Crystal; Symmetry; System; Theory; Remark; Result
ordered CdS₀.₄Se₀.₄Te₀.₂; R3m, no. 160; -; PBE; -; "mass per unit volume 5.121 g/cm³; mean nearest-neighbour distance 2.636 Å; cell length a 4.367 Å; lattice constant c 53.69 Å; mean distance between the cadmium site and the 4 closest atoms 2.681 Å"
3R-CaGe₂; -; -; PBEsol; -; "density of states N(E) averaged over approximately EF ± 0.2 eV 0.180 states/eV per atom; average Fermi velocity 4.577 10⁵ m/s; ħω_p (directional average) 2.255 eV; intraband plasma frequency ωp (E ∥ ab) 1.962 eV; intraband plasma energy for polarisation parallel to the c axis 2.748 eV; direction-averaged ρλ 52.43 10⁻¹⁶ Ω m²"
MoW₂S₅Se; -; 2D slab, +1% uniaxial strain along the shortest lattice vector; CHGNet 0.3.0 (machine-learned potential); -; "ΔE vs. the undeformed cell 0.634 meV/atom; 2D uniaxial stress σ (positive in tension) 0.684 N/m"
ordered Ti₀.₂₅Zr₀.₇₅O₂; Pmmm, no. 47; -; PBE0; -; computed Eg 4.02 eV
Ti₂ZnNiO₆; R3, no. 146; uniaxially strained by -3% along [11̄00], zero transverse strain; PBEsol; doubtful; me* 2.44 m_e
Ti₂HfN₃; I4/mmm, no. 139; +1.5% isotropic strain within the (001) plane; LDA; -; computed Eg 0.00 eV
InBN₂; R3, no. 146; -; PBE; -; density of states N(E) averaged over approximately EF ± 0.4 eV 0.059 states/eV per atom
SrSn3O4; -; sheet; HSE06; -; computed Eg 2.28 eV
ordered W₀.₅Mo₀.₅O₃; P4mm, no. 99; -; r²SCAN; -; E_f -2.17 eV/atom
In3GaSb2Bi2; Cm; -; PET-OMat-S (machine-learned potential); without LO-TO splitting; ω_max(Γ) 183 cm-1
ordered Sn₀.₅Si₂.₅C; Cm, no. 8; -3% isotropic strain within the (001) plane; r²SCAN; doubtful; ΔE vs. the undeformed cell 23.88 meV/atom
ordered LiTa₀.₅Nb₀.₅O₃; R3̄, no. 148; -; PW91; -; me* 0.61 m_e